- AlRh2Sc3(110) (P4/mmm), 6.8 Å film: hybrid DFT (HSE06) work function 4.00 eV
- Na2CrMoO4 (P2/m), Sb substituting for Mo, 1 in 4: DFT (PBEsol) (remark: doubtful) largest spin moment on one atom 2.550 μB
- Ga3Al3AuLa (P4mm): LAK density of states within about 0.4 eV of the Fermi level 0.234 states/eV per atom
- MgCa3O4 (Pmmm), Au-on-Mg substitution (AuMg), 1 in 4: hybrid DFT (HSE06) (remark: doubtful: it includes the strain energy of another functional's geometry) substitution energy 5.63 eV
- Pt2La2SbP(11-20) (P3m1), 6.6 Å film: hybrid DFT (HSE06) (remark: doubtful: this k-mesh is coarse for a metal) ionization energy 3.91 eV
- InPtSr(001) (P2_13), 10.5 Å film: hybrid DFT (HSE06) density of states within about 0.2 eV of the Fermi level 0.406 states/eV per atom
- Ag4CoSc5(110) (P4/mmm), 9.2 Å film: BEEF-vdW density of states within about 0.2 eV of the Fermi level 1.017 states/eV per atom, spin polarisation near the Fermi level 0.09 %, largest spin moment on one atom 0.552 μB
- IrRbPoO6 (P312), neutral interstitial Po (Po(i)), 27-atom cell: DFT (PBEsol) net spin moment of the cell 2 μB, largest spin moment on one atom 0.316 μB